crystal, symmetry, system, functional, remark, result
monoclinic PdPtTi2Si4, No. 6, uniaxial [010] strain of +1%, rev-vdW-DF2, -, electronic DOS in a window of about ±0.2 eV centered on the Fermi energy 0.421 states/eV per atom
W2TiVO8, Immm, -2.4% biaxial strain in the (001) plane, PBE, not the ground state, mean atomic volume 11 Å^3/atom
TiO2(B), No. 12, "+1.5% [010] uniaxial strain, lateral dimensions fixed", PBEsol, -, energy difference ΔE with respect to the unstrained lattice 2.422 meV atom⁻¹; axial stress under uniaxial loading (tensile positive) 4.768 GPa
trigonal InGa2B3P6, No. 156, -, rev-vdW-DF2, -, heat of formation 0.2 eV atom⁻¹